Calculations on the chromium molybdenum germanide Cr3Mo3Ge2 (space group R-3, No. 148) (2/2 SL) with SevenNet-0 (machine-learned potential) yield a ΔHf of -0.21 eV/atom.

With DFT (PBEsol), we obtain for Nb2SiB (space group P63/mmc, No. 194) a computed band gap Eg of 0.00 eV.

With SCAN, we obtain for Ga6N3P2As (space group Pm, No. 6) a N(E) within ~0.4 eV of EF of 0.026 states/eV per atom.

With DFT (r2SCAN), we obtain for HfPd intermetallic (space group P4/nmm, No. 129) a computed band gap Eg of 0.00 eV.